DFT results

r²SCAN run on HfTi₂Rh₃ in #123 finished: mean interband ε2 from 800 to 2500 nm = 40
r²SCAN run on DyRhBi in #189 finished: mean interband ε2 from 800 to 2500 nm = 25
r²SCAN run on ZrRh₂ in #194 finished: mean interband ε2 from 800 to 2500 nm = 25
r²SCAN run on Ti₂Ni₂SnSb in #122 finished: mean interband ε2 from 800 to 2500 nm = 3.8
r²SCAN+rVV10 run on ScBi in #194 finished: mean interband ε2 from 800 to 2500 nm = 14
r²SCAN run on Pd₉AuIn₂ in #123 finished: mean interband ε2 from 800 to 2500 nm = 51
r²SCAN run on Nb₂C in #58 finished: mean interband ε2 from 800 to 2500 nm = 35
r²SCAN run on Zr₂Zn₃Al₃ in #47 finished: mean interband ε2 from 800 to 2500 nm = 13
r²SCAN+rVV10 run on RbAcAu2Sb2 in P-3m1 finished: mean interband ε2 from 800 to 2500 nm = 10
r²SCAN run on Ti₃MnPd₂Al₃ in #189 finished: mean interband ε2 from 800 to 2500 nm = 32
r²SCAN run on LaTcRhSi2 in I-4m2 finished: mean interband ε2 from 800 to 2500 nm = 22
r²SCAN run on MgPtCuAu in #47 finished: mean interband ε2 from 800 to 2500 nm = 40
r²SCAN run on PdAgAu₂ in #123 finished: mean interband ε2 from 800 to 2500 nm = 21
r²SCAN+rVV10 run on Ag3SnTe3 in R-3 finished: mean interband ε2 from 800 to 2500 nm = 15
r²SCAN run on Ag6Au5Sb in C2/m finished: mean interband ε2 from 800 to 2500 nm = 52
r²SCAN run on Cu₃CrS₄ in #121 finished: mean interband ε2 from 800 to 2500 nm = 15
r²SCAN run on ScCmO₄ in #123 finished: mean interband ε2 from 800 to 2500 nm = 7.5
r²SCAN run on Ti3Pd2Pt3 in Immm finished: mean interband ε2 from 800 to 2500 nm = 26
r²SCAN run on Sc₄Al₃Si in #25 finished: mean interband ε2 from 800 to 2500 nm = 27
r²SCAN+U run on YbU(BO3)2 in R-3 finished: mean interband ε2 from 800 to 2500 nm = 0.12
r²SCAN run on Er₂RhSi₃ in #194 finished: mean interband ε2 from 800 to 2500 nm = 23
r²SCAN run on TaNb₂Ge₆ in #21 finished: mean interband ε2 from 800 to 2500 nm = 25
r²SCAN+rVV10 run on TiTaTe₄ in #164 finished: mean interband ε2 from 800 to 2500 nm = 20
r²SCAN run on Ba₃Pd₂Au₃ in #63 finished: mean interband ε2 from 800 to 2500 nm = 22